Computed values

Within PBE0, a S_Te center (3-fold site) in RuFeTe₄ (ruthenium iron telluride) (space group P2/m) (1 in 16) is found to have a computed widest band gap in the vicinity of the Fermi level of 1.874 eV and a computed ε(lowest unoccupied) − ε(highest occupied) of 1.874 eV.